DFT results

Crystal  Space group  System  Functional  Average DOS within approximately ±0.4 eV of the Fermi level [states/eV per atom]
Si13C3  Pm  neutral Si interstitial, 32-atom cell  DFT-PBE  0.208